DFT results

Compound	Space group	Functional	Remark	Highest zone-center phonon frequency [cm-1]
Pd2C	I4/mcm, No. 140	DFT-PBEsol	without LO-TO splitting	262
LaPtPb2Si	I4mm, No. 107	hybrid DFT (HSE06)	without LO-TO splitting	394
Zr8Cr	I4/mmm	PET-OMat-S (machine-learned potential)	without LO-TO splitting	180
ordered Cd0.75Zn0.25S0.5Te0.5	Pmm2, No. 25	PET-MAD-S 1.6 (machine-learned potential)	without LO-TO splitting	268
NbRh2Co	Ama2, No. 40	DFT (r2SCAN)	without LO-TO splitting	263
Sr2TeI2	R-3m, No. 166	vdW-DF-cx	without LO-TO splitting	160
Sc3Ir4Zn	R-3m, No. 166	PET-OMat-S (machine-learned potential)	without LO-TO splitting	279
β′-TiCu4	-	PET-OMat-S (machine-learned potential)	without LO-TO splitting	258
Ag2ZnGeS2Se2	Fmm2, No. 42	MACE-MPA-0+D3(BJ) (machine-learned potential)	without LO-TO splitting	334
La3RuSn	Pm-3m, No. 221	optPBE-vdW	without LO-TO splitting	126
Ti2RuC	P63/mmc, No. 194	DFT (r2SCAN)	without LO-TO splitting	599
ordered Cs0.25Rb0.75GdS2	R-3m, No. 166	hybrid DFT (HSE06)	without LO-TO splitting	276